Crystal	Case	Theory	Result
the fifth transition state in the aqueous cleavage of the Si-O bond of SiF3-OSn(OH)3 (a cluster model of a silicate of Sn) by HF2⁻	3 further explicit waters, etchant at 1 mol/L, associative path; at this point: Si-O breaks	ωB97M-V/SMD//B3LYP-D4	Si-O Wiberg bond order (bond to the leaving group) 0.07; intrinsic atomic orbital charge on the central Si 2.04 e; intrinsic atomic orbital charge on the leaving O -0.92 e
the first transition state in the aqueous cleavage of the Si-O bond of SiH(CH3)2-OSiH3 (a cluster model of a silylated oxide or low-k film) by HF	3 further explicit waters, etchant at 1 mol/L, associative path; at this point: Si-F forms and 2 H transfers	ωB97M-V/SMD//B3LYP-D4	Si-O Wiberg bond order (bond to the leaving group) 0.50; intrinsic atomic orbital charge on the central Si 1.38 e; intrinsic atomic orbital charge on the leaving O -1.02 e; Si-F Wiberg bond order (forming bond) 0.29
third transition state in the aqueous cleavage of the Si-O bond of Si(OH)F2-OH by H3PO4 with H3O⁺	3 further explicit waters, etchant at 1 mol/L, its parts already together, associative path; at this point: Si-O breaks	ωB97M-V/SMD//B3LYP-D4	Si-O Wiberg bond order (bond to the leaving group) 0.20; intrinsic atomic orbital charge on the central Si 2.04 e; intrinsic atomic orbital charge on the leaving O -0.74 e
the third intermediate in the aqueous cleavage of the Si-O bond of SiF3-OSiH3 (a cluster model of SiO2) by water (helped by acetic acid)	3 further explicit waters, etchant at 1 mol/L, associative path; at this point: adduct	ωB97M-V/SMD//B3LYP-D4	Si-O Wiberg bond order (bond to the leaving group) 0.38; intrinsic atomic orbital charge on the central Si 1.96 e; intrinsic atomic orbital charge on the leaving O -0.84 e
TS2 for aqueous Si–O hydrolysis of SiF3-OSi(OH)3 (SiO2 cluster model) by H2O	4 further explicit waters, in pure water, associative path; at this point: H transfer	ωB97M-V/SMD//B3LYP-D4	Si-O Wiberg bond order (bond to the leaving group) 0.68; intrinsic atomic orbital charge on the central Si 2.03 e; intrinsic atomic orbital charge on the leaving O -1.03 e
third TS in the aqueous-phase cleavage of the Si-O bond of Si(OH)3-OSi(OH)2F (a cluster model of SiO2) by HF accompanied by H3O⁺	3 further explicit waters, etchant at 1 mol/L, its parts already together, associative path; at this point: Si-O breaks and H transfer	ωB97M-V/SMD//B3LYP-D4	Si-O Wiberg bond order (bond to the leaving group) 0.33; intrinsic atomic orbital charge on the central Si 1.96 e; intrinsic atomic orbital charge on the leaving O -0.86 e
second transition state in the aqueous cleavage of the Si-O bond of Si(OH)2-O in the ring Si(OH)2O(SiH2O) (a cluster model of strained SiO2) by OH⁻ with N(CH3)4⁺	3 further explicit waters, etchant at 1 mol/L, its parts already together, associative path; at this point: Si-O breaks	ωB97M-V/SMD//B3LYP-D4	Si-O Wiberg bond order (bond to the leaving group) 0.31; intrinsic atomic orbital charge on the central Si 1.85 e; intrinsic atomic orbital charge on the leaving O -1.06 e
the first transition state in the aqueous cleavage of the Si-O bond of Si(OH)2-O in the ring Si(OH)2O(SiH2O)3 (a cluster model of SiO2) by two HF	3 further explicit waters, etchant at 1 mol/L, its parts already together, associative path; at this point: Si-F forms	ωB97M-V/SMD//B3LYP-D4	Si-O Wiberg bond order (bond to the leaving group) 0.71; intrinsic atomic orbital charge on the central Si 1.91 e; intrinsic atomic orbital charge on the leaving O -1.01 e; Si-F Wiberg bond order (forming bond) 0.22
second intermediate in the aqueous cleavage of the Si-O bond of Si(NH2)(OH)2-OSiH3 (a cluster model of silicon oxynitride) by OH⁻ with N(CH3)4⁺	3 further explicit waters, etchant at 1 mol/L, its parts already together, associative path; at this point: adduct	ωB97M-V/SMD//B3LYP-D4	Si-O Wiberg bond order (bond to the leaving group) 0.57; intrinsic atomic orbital charge on the central Si 1.84 e; intrinsic atomic orbital charge on the leaving O -1.04 e
third transition structure on the aqueous F⁻ pathway for Si-O bond breaking in Si(OSiH3)F2-OSiH3 as a cluster model of SiO2	1 further explicit water, etchant at 1 mol/L, associative path; at this point: Si-O breaks and H transfer	ωB97M-V/SMD//B3LYP-D4	Si-O Wiberg bond order (bond to the leaving group) 0.34; intrinsic atomic orbital charge on the central Si 1.95 e; intrinsic atomic orbital charge on the leaving O -0.93 e
intermediate, acid hydrolysis of Si-O in Si(OSiH3)F2-OSiH3 by H3O⁺ (aq), SiO2 cluster model	no further explicit waters, etchant at 1 mol/L, associative path; at this point: adduct	ωB97M-V/SMD//B3LYP-D4	Si-O Wiberg bond order (bond to the leaving group) 0.44; intrinsic atomic orbital charge on the central Si 2.04 e; intrinsic atomic orbital charge on the leaving O -0.80 e
second transition state of H3PO4-aided water attack on the SiO2 model cluster Si(OH)3-OSi(OSiH3)3 in aqueous solution (Si–O cleavage pathway)	3 further explicit waters, etchant at 1 mol/L, associative path; at this point: Si-O breaks and 2 H transfers	ωB97M-V/SMD//B3LYP-D4	Si-O Wiberg bond order (bond to the leaving group) 0.39; intrinsic atomic orbital charge on the central Si 1.88 e; intrinsic atomic orbital charge on the leaving O -0.93 e